DFT results

We ran detailed balance with unit sticking on RPBE//rev-vdW-DF2 on a MoOCl2 surface species on tetragonal MoSi2(110) with Mo and Si in the outermost layer (remark: the same calculation in rev-vdW-DF2 missed its lab check on binding energies) and found that its log10 of the desorption rate constant in s⁻¹ (200 °C) is -8.6, its log10 of the desorption rate constant in s⁻¹ (300 °C) is -3.8 and its log10 of the desorption rate constant in s⁻¹ (400 °C) is -0.4.
When CH3CCH on the (110) surface of molybdenum is calculated with detailed balance with unit sticking on RPBE//rev-vdW-DF2 (remark: the same calculation in rev-vdW-DF2 missed its lab check on binding energies), the log10 of the desorption rate constant in s⁻¹ (200 °C) is -14.9, the log10 of the desorption rate constant in s⁻¹ (300 °C) is -9.3 and the log10 of the desorption rate constant in s⁻¹ (400 °C) is -5.3.
When cyclic CH2CH2CH2CH2CHCH adsorbed on the Ru(10-15) surface is calculated with detailed balance with unit sticking on r2SCAN+rVV10//rev-vdW-DF2 (remark: the same calculation in rev-vdW-DF2 missed its lab check on binding energies), the log10 of the desorption rate constant in s⁻¹ (200 °C) is -6.4, the log10 of the desorption rate constant in s⁻¹ (300 °C) is -2.3 and the log10 of the desorption rate constant in s⁻¹ (400 °C) is 0.5.